First-principles data

Q: What does GGA-PBEsol give for neutral interstitial Si (Si_i) in Zr3Ti2Si3 (P63/mcm, No. 193) (32-atom supercell)?
A: The density of states within about 0.4 eV of the Fermi energy is 0.595 states/eV per atom.

Q: What does GGA-PBEsol give for BaSi2 (Fddd)?
A: The density of states within about 0.4 eV of the Fermi energy is 0.322 states/eV per atom.

Task: estimate the GGA-PBEsol result for a neutral Ru-on-Al antisite (Ru_Al) in B2 ruthenium aluminide (32-atom supercell).
Answer: density of states within about 0.4 eV of the Fermi energy 0.806 states/eV per atom

Q: What does rVV10 give for TaNbS4 (P-6m2, No. 187) (remark: doubtful)?
A: The density of states within about 0.4 eV of the Fermi energy is 0.673 states/eV per atom.

Task: estimate the r²SCAN result for a neutral vacant Nb site (Va_Nb) in TaNbC2 (P4/mmm, No. 123) (32-atom supercell).
Answer: density of states within about 0.4 eV of the Fermi energy 0.312 states/eV per atom

Task: estimate the r²SCAN result for Hf incorporated on the Ir sublattice (Hf_Ir) in rutile-type iridium oxide (1 in every 8 substituted).
Answer: density of states within about 0.4 eV of the Fermi energy 0.447 states/eV per atom

Q: What does vdW-DF-cx give for Nd incorporated on the La sublattice (Nd_La) in lanthanum hexaboride (LaB6) (Pm-3m, No. 221) (1 in every 4 substituted)?
A: The density of states within about 0.4 eV of the Fermi energy is 0.130 states/eV per atom.

Q: What does GGA-PBEsol give for neutral interstitial In (In_i) in InC (Fm-3m, No. 225) (32-atom supercell)?
A: The density of states within about 0.4 eV of the Fermi energy is 0.470 states/eV per atom.